DFT results

Hf2TiSiO8 [Cmm2] | DFT (r2SCAN) | lowest optical-branch frequency at the BZ center (negative for an imaginary mode) 57.63 cm-1 | lattice thermal conductivity (κ_xx + κ_yy + κ_zz)/3 at 300 K 4.662 W/m-K | average κ_L at 300 K (isotopically pure) 4.668 W/m-K
lithium strontium lead antimonide Li2SrPbSb2 [P-3m1] | SevenNet-l3i5 (machine-learned potential) | lowest optical-branch frequency at the BZ center (negative for an imaginary mode) 26.29 cm-1